| Crystal | Case | Method | Remark | Result |
|---|---|---|---|---|
| α-cristobalite SiO₂(101) slab terminated by 4.9 single Si–OH groups per nm² of surface | etch step (*O)3SiF + PF3(g) → (*O)2SiF2 + *OPF2 (PF3 breaking the Si-O back bond), supercell cross-section 1.63 nm² | HSE06-D3(BJ)//r2SCAN+rVV10 with a ωB97M-V cluster correction | not checked against measurements | E_ads = E(surface + reactant) − E(surface) − E(reactant) -0.30 eV; reaction energy from separated reactants to product 0.52 eV |
| H-terminated Si(100)-(2×1), one H per dimer atom | etch step H2O2(g) → H2O (near the surface, with no covalent bond to it) + O (on the site's own Si and its neighbour Ge), with the surface's Si-Ge (the named bond) parted (the first reaction of H2O2 near the Si-Ge dimer bond of (*Ge)2(*GeH)SiH; Ge in place of three of the site's Si neighbours), 1.18 nm^2 surface supercell | HSE06-D3(BJ)//r2SCAN+rVV10 with a ωB97M-V cluster correction | not checked against measurements | E_ads of the reactant prior to reaction (more negative = stronger binding) -0.23 eV; reaction energy from the separated reactants to the product -4.78 eV |